DFT results

Within RPBE//rev-vdW-DF2, the elementary step SiH(CH3)3* → Si(CH3)3* + H* on F-covered Mo(110) with 10.7 preadsorbed F atoms per nm² (simulation cell of 1.12 nm² in the surface plane) (remark: the layer has a lower arrangement that the search missed; the layer rearranges into a higher form than its reference, and a lower one may exist; any barrier to entering the layer is left out) is found to have an apparent activation barrier, referenced to the gas-phase reactant of 0.12 eV.